Within r²SCAN+rVV10, orthorhombic Pca2₁ HfO2 (clamped to the polar phase's (001) plane at -3% biaxial strain, in its own lowest orientation) is found to have a mean net Bader charge of Hf of 2.73 e and a mean net Bader charge of O of -1.36 e.
Within rev-vdW-DF2//r²SCAN+rVV10, the reaction N(g) → N(surface) on initially bare Ir(111), after adsorbing 11.8 N per nm² (0.76 nm² cell) (remark: r2SCAN+rVV10 missed its lab check) is found to have a mean ΔE_rxn from zero up to this coverage of -4.63 eV.
the gas-phase reaction CH3NHCN → CH2NCN + H2 was studied in PBE0-D3(BJ), where its modulus of the imaginary harmonic frequency of the transition structure equals 1759 1/cm, its C-H separation at the saddle point for the dissociating bond equals 1.364 Å, its N-H separation at the saddle point for the dissociating bond equals 1.549 Å and its hydrogen–hydrogen distance in the transition state (bond being made) equals 0.975 Å.
Within r2SCAN meta-GGA, a Ga atom (bonded to 4 O; 3.63 Å from the defect) at interstitial H (charge -1; as a hydroxyl; nearest metals In at 2.5 Å, In at 2.7 Å, Zn at 2.8 Å, In at 2.8 Å and In at 3.1 Å) in amorphous InGaZnO4 of low density (5.24 g/cm³) (remark: such values missed their lab check; a learned potential made the glass; metals trap two of the electrons, and in HSE06 such forms are almost never as stable as charge +1; includes a lasting rearrangement of the glass) is found to have a nuclear quadrupole coupling constant C_Q of ⁷¹Ga of 17.5 MHz and an EFG asymmetry parameter η of 0.43.